Computed values

* amorphous InGaZnO4, Ba atom occupying an In site: hybrid DFT (HSE06) (remark: this method failed its lab check; a learned potential made the glass) site-to-site standard deviation of the ε(0/-1) transition level relative to the valence band maximum 0.43 eV
* amorphous Si3N4, interstitial Na: hybrid DFT (HSE06) (remark: this method failed its lab check in oxides; a learned potential made the glass; the carrier often lies away from the defect) site-to-site standard deviation of the ε(+1/0) transition level relative to the valence band maximum 0.28 eV